Simulation summary

## amorphous phase of In-Ga-Zn-O with 1:2:1 cation stoichiometry, Ga atom (neighbours O at 1.84, 1.91 and 1.96 Å; nearest metal Zn at 2.84 Å; 1.71 Å from the defect) with the most spin in its sphere at an O vacancy (charge +1; the missing O was bonded to 1 In and 2 Ga; nearest metals Ga at 1.7 Å, In at 2.7 Å, Ga at 2.9 Å, Ga at 3.0 Å and Zn at 3.1 Å)
HSE06 on r²SCAN geometries results
remark: a learned potential made the glass; this form is never the stable one in HSE06
s contribution to the local spin moment in the PAW sphere: 0.190 electrons
l = 1 projected spin population in the atom's PAW augmentation sphere: 0.134 electrons
d-orbital spin population in the atom's PAW sphere: 0.001 electrons

## α-cristobalite SiO2(101) with 4.9 single silanols per nm², O atom (in Cl3GaHHfO2; bonded to Ga and Hf) of the adsorbed product of the step Ga-O-H* + HfCl4 → Ga-O-HfCl3* + HCl (earlier: GaMe3 binds at O-H and loses Me as CH4, then H2O replaces the grafted group's Me with OH, releasing CH4 (twice)), coverage 0.61 per nm²
HSE06 ΔSCF on r²SCAN+rVV10 geometries results
remark: its lab check passed, but had no case like this; the product may have lower forms
O 1s XPS peak position on a binding-energy scale zeroed at the adsorbate-free surface's vacuum level and calibrated with one measured line: 536.51 eV
O 1s core-level shift with respect to the substrate line: -1.44 eV